Computed values

Task: estimate the r2SCAN meta-GGA result for Sr₄GeSeI₂ in P2/m, no. 10.
Answer: minimum optical phonon frequency ω_min at the Γ point (imaginary modes negative) 46.98 cm^-1

Q: What does GFN1-xTB (tight binding) give for cubic InN (-4.5% biaxial strain in the (110) plane)?
A: The minimum optical phonon frequency ω_min at the Γ point (imaginary modes negative) is 437.3 cm^-1.

Q: What does SG4 give for InGaPSb in Pmm2, no. 25?
A: The minimum optical phonon frequency ω_min at the Γ point (imaginary modes negative) is 27.18 cm^-1.

Task: estimate the r2SCAN meta-GGA result for stannite Cu₂MnSnS₄ in I4̄2m, no. 121 (+0.5% biaxial strain in the (110) plane).
Answer: minimum optical phonon frequency ω_min at the Γ point (imaginary modes negative) 71.83 cm^-1

Task: estimate the HSE03 result for HfSnGe₂O₈ in Cm, no. 8.
Answer: minimum optical phonon frequency ω_min at the Γ point (imaginary modes negative) 90.81 cm^-1

Task: estimate the r2SCAN meta-GGA result for Pd₄AuIn in C2/m, no. 12 (at 12 GPa).
Answer: minimum optical phonon frequency ω_min at the Γ point (imaginary modes negative) 108.5 cm^-1

Task: estimate the GGA-PBEsol result for Tl₂PdCl₃Br in Amm2, no. 38.
Answer: minimum optical phonon frequency ω_min at the Γ point (imaginary modes negative) 33.28 cm^-1, direction-averaged optical dielectric constant 4.296 and n_avg (long-wavelength limit, mean over directions) 2.073

Q: What does GGA-PBEsol give for CsBe₄P₃ in P4/mmm, no. 123?
A: The minimum optical phonon frequency ω_min at the Γ point (imaginary modes negative) is 74.34 cm^-1.

Task: estimate the r2SCAN meta-GGA result for ordered CdBr₁.₅Cl₁.₅ in C2, no. 5 (at 1.5 GPa).
Answer: minimum optical phonon frequency ω_min at the Γ point (imaginary modes negative) 36.10 cm^-1, direction-averaged optical dielectric constant 3.768 and n_avg (long-wavelength limit, mean over directions) 1.941

Task: estimate the SevenNet-l3i5 (machine-learned potential) result for NbRh₂Hg in I4/mmm, no. 139 (-1% biaxial strain in the (001) plane).
Answer: minimum optical phonon frequency ω_min at the Γ point (imaginary modes negative) -71.83 cm^-1

Q: What does HSE06 hybrid DFT give for Mo3Ir in Pm-3n (at 2.5 GPa)?
A: The minimum optical phonon frequency ω_min at the Γ point (imaginary modes negative) is 81.08 cm^-1.

Q: What does r2SCAN meta-GGA give for V₂Al₃ in C2/m, no. 12 (+2% uniaxial strain along [001], other dimensions held)?
A: The minimum optical phonon frequency ω_min at the Γ point (imaginary modes negative) is 193.7 cm^-1.